First-principles data

Crystal & Space group & Case & Method & Remark & Surface energy [J/m2] \\
\hline
(010) indium(III) antimonide surface & Pmmn & 12.2 Å thick & r2SCAN+D3(BJ) & doubtful: it includes the strain energy of another functional's geometry & 0.45 \\
(001) C49 zirconium disilicide surface & - & 9.1 Å thick & PBEsol & - & 1.74 \\